Simulation summary

SrCaPt2Ge2Si4 (space group Amm2)
functional: HSE
polycrystalline longitudinal elastic wave velocity vl: 4.908 km s⁻¹
isotropic aggregate VS: 2.626 km s⁻¹
Debye characteristic temperature from elastic data: 328.9 K

TiAgSn (space group F-43m)
functional: GGA-PBEsol
remark: not the ground state
polycrystalline longitudinal elastic wave velocity vl: 4.302 km s⁻¹
isotropic aggregate VS: 1.934 km s⁻¹
Debye characteristic temperature from elastic data: 236.8 K

Ga2PN (space group Cm)
functional: PET-OMAD-S (machine-learned potential)
polycrystalline longitudinal elastic wave velocity vl: 6.199 km s⁻¹
isotropic aggregate VS: 3.472 km s⁻¹
Debye characteristic temperature from elastic data: 462.9 K

GaB5P6 (space group P31m)
functional: PET-MAD-S 1.6 (machine-learned potential)
polycrystalline longitudinal elastic wave velocity vl: 9.799 km s⁻¹
isotropic aggregate VS: 6.143 km s⁻¹
Debye characteristic temperature from elastic data: 859.2 K